Computed values

* Cs2RbMg12As9 (Cmmm): SCAN (remark: doubtful: it includes the strain energy of another functional's geometry) energy of mixing from CsMg4As3 and RbMg4As3 in the P4/mmm structure 0.908 meV/atom